[DFT (PBE)] tetragonal BeLiN (P4/nmm, tetragonal): net magnetization = 0.00 μ_B/atom
[DFT (PBE)] Li2YGa (Pmma): net magnetization = 0.00 μ_B/atom
[r2SCAN meta-GGA] hexagonal EuNaBO₃ (P6₃/m, hexagonal): net magnetization = 1.17 μ_B/atom
[r²SCAN+rVV10] TlLaOSe (R-3m): net magnetization = 0.00 μ_B/atom
[r2SCAN meta-GGA] TlLu5S8 (C2/m): net magnetization = 0.00 μ_B/atom
[r2SCAN meta-GGA] orthorhombic Fe₂MnN₃ (Cmc2₁, orthorhombic): net magnetization = 0.00 μ_B/atom
[r2SCAN meta-GGA] orthorhombic Lu₃O₄Cl (Cmcm, orthorhombic): net magnetization = 0.00 μ_B/atom
[r2SCAN meta-GGA] Ca2LuRuO6 (P21/c): net magnetization = 0.00 μ_B/atom
[r2SCAN meta-GGA] hexagonal AgLaSi (P6̄m2, hexagonal): net magnetization = 0.00 μ_B/atom
[DFT (PBE)] Fe2NiPt (I-4m2): net magnetization = 1.68 μ_B/atom
[r²SCAN+U] monoclinic Cr₂Mn₃LiO₈ (Cm, monoclinic) (remark: the magnetic order is undecided): net magnetization = 0.57 μ_B/atom
[DFT (PBE)] orthorhombic Pd₃Cs₂Se₄ (Fmmm, orthorhombic): net magnetization = 0.00 μ_B/atom